wurtzite GaN (space group P63mc, #186), chromium at the gallium position, charge -1, spin 2, about C3v symmetry, nucleus: N with 3 Ga at 1.92 Å and 1 Cr at 2.02 Å, 2.02 Å from the atom with the most spin by PBEsol on HSE06 geometries → isotropic ¹⁴N hyperfine coupling a -2.76 MHz, axial ¹⁴N hyperfine coupling b (A∥ = a + 2b) -0.51 MHz, quadrupole coupling eQVzz/h of ¹⁴N -0.72 MHz, net spin on the atom (in its Voronoi cell) 0.022 electrons
5-layer stack of InSe in AbbA BccB AbbA CaaC AbbA stacking, bottom-up stacking notation, uppercase anions by rev-vdW-DF2 (remark: not checked against measurements) → mean electrostatic potential at layer 2's atoms minus layer 1's (from the bottom) 10.3 mV, mean electrostatic potential at layer 3's atoms minus layer 2's (from the bottom) 12.4 mV, mean electrostatic potential at layer 4's atoms minus layer 3's (from the bottom) 7.4 mV, mean electrostatic potential at layer 5's atoms minus layer 4's (from the bottom) -32.5 mV
the gas-phase protolysis Al(CH3O)Cl2 + CH3OH → Al(CH3O)2Cl + HCl by collision-limit rate theory on PW6B95-D3(BJ)//ωB97X-D3(BJ) (remark: the same calculation in ωB97M-V missed its lab check on rates; no saddle was found, and the real rate may be far lower; the pair may be trapped as a complex) → log10 of an upper bound on the rate constant in cm³ molecule⁻¹ s⁻¹ (100 °C, high-pressure limit) -13.5, log10 of an upper bound on the rate constant in cm³ molecule⁻¹ s⁻¹ (200 °C, high-pressure limit) -12.9, log10 of an upper bound on the rate constant in cm³ molecule⁻¹ s⁻¹ (300 °C, high-pressure limit) -12.5, log10 of an upper bound on the rate constant in cm³ molecule⁻¹ s⁻¹ (400 °C, high-pressure limit) -12.2
hydroxylated hexagonal La2O3(0001), with 10.0 OH per nm², Cl atom (in Cl3Ti; bonded to Ti) of the adsorbed product of the step O-H* + TiCl4 → O-TiCl3* + HCl, coverage 0.83 per nm² by r²SCAN on r²SCAN+rVV10 geometries (remark: one of several forms of this termination; the surface is metastable, as it has a lower form; the product may have lower forms) → Bader charge of Cl (ground state) -0.69 e
SiCl3F adsorbed on the Si/Ti-terminated Ti5Si3(0001) surface by r²SCAN+rVV10//rev-vdW-DF2 (remark: the same calculation in rev-vdW-DF2 missed its lab check; run without spin, with rev-vdW-DF2's change with spin added; the program warned about an electronic state) → adsorption energy (negative if bound) -2.39 eV, formation energy (against HF(g), SiH4(g), HCl(g) and H2(g)) -6.26 eV
NiSi2 (nickel silicide) (space group Fm-3m, #225), Cu randomly substituted for Si, Si-site fraction 4%, overall site fraction 2.9/100, no phonons, direction-averaged by LDA + Kubo-Greenwood on PBEsol geometries (remark: the extrapolation to zero broadening is over 20% unsure) → residual resistivity 14.7 μΩ cm, residual resistivity per defect concentration 5.1 μΩ cm per % of sites
hydroxylated α-Al2O3(0001) (15.3 bridging OH/nm²), surface O atom (bonded to H and 2 Al, and to W of the adsorbate; 0.1 Å above the adsorbate-free surface's top heavy atom) beside the adsorbed product of the step O-H* + O-WCl4* → (O)2WCl3* + HCl (earlier: WCl5 binds at O-H and loses Cl as HCl), 0.73 nm⁻² coverage by PBEsol ΔSCF on r²SCAN+rVV10 geometries (remark: its lab check passed, but had no case like this; the product may have lower forms) → core-level O 1s binding energy (from the vacuum level of the adsorbate-free surface, calibrated to one measured line) 536.51 eV, core-level O 1s binding-energy shift (relative to the substrate's own line) 2.17 eV
Mo3Si(110) surface reaction MoBr3* → MoBr2* + Br* (Si-terminated slab, 17.7 at./nm² of preadsorbed Si), surface cell area 1.35 nm² by r²SCAN+rVV10//rev-vdW-DF2 (remark: the same calculation in rev-vdW-DF2 missed its lab check on clean surfaces' barriers; the surface itself rearranges; an adsorbed state may be short-lived; the search may have missed a lower arrangement of the layer) → activation barrier from the adsorbed reactant 0.09 eV
monoclinic HfO2 (space group P21/c), N on O's site next to Sr on Hf's site, charge +2, spin 1/2, on the O site with 3 Hf at a mean 2.08 Å, about C1 symmetry, nucleus: Sr with 7 O at 2.27 to 3.03 Å and 1 N at 2.99 Å, part of the defect, 2.99 Å from the atom with the most spin by HSE (remark: the isotropic part lacks core polarization) → principal ⁸⁷Sr hyperfine value (smallest in size) 0.25 MHz, principal ⁸⁷Sr hyperfine value (middle in size) 0.52 MHz, principal ⁸⁷Sr hyperfine value (largest in size) 0.64 MHz
Ruddlesden-Popper-type Ba5Hf4O13, at zero stress, I4/mmm phase, undistorted RP axes a ≤ b, monodomain, 0 K, strain held fixed by GGA-PBEsol (remark: not checked against measurements; its symmetry isn't settled) → permittivity between fields of ±1 MV/cm (along b) 42.6, polarization induced by 1 MV/cm (along b) 3.69 μC/cm², energy density stored at 1 MV/cm (along b) 1.84 J/cm³
diamond cubic Si, nitrogen–nickel complex (N_Si–Ni_i), net magnetization 1 μB (q = 0), 0 μB (q = -1) by HISS (remark: such values missed their lab check) → vertical emission energy if radiative (electron capture at charge 0) 0.60 eV, vertical photoionization energy (electron release from charge -1) 0.91 eV, vertical emission energy if radiative (hole capture at charge -1) 0.52 eV, vertical photoionization energy (hole release from charge 0) 0.82 eV
CaMgSi2O6 in the amorphous state, reaction Si-O + HF → Si-F + H-O of one molecule with one Si-O bond, one typical bond, r = 1.65 Å, θ(Si–O–Si) = 121°, nearest neighbors of attacked Si: 4 O, of leaving O: 2 Si by r²SCAN+rVV10 (remark: barely checked against measurements; a learned potential made the glass; other bonds change too; probably about 0.2 eV too low, to judge by coupled cluster on molecules; the search is unsure in glasses with a metal) → transition-state energy (relative to the free gas and the empty glass) 0.99 eV